Computed values

| Compound | Symmetry | Functional | Result |
|---|---|---|---|
| ScHfPdPt | F-43m | DFT-r2SCAN | optical absorption per unit volume of a small spherical particle in water between 400 and 700 nm 30 μm²/μm³; optical absorption per unit volume of a small spherical particle in water between 700 and 1350 nm 6.4 μm²/μm³ |
| BaAg2Te2 | P-3m1 | r2SCAN+rVV10 | mean atomic volume 30.8 Å³ per atom |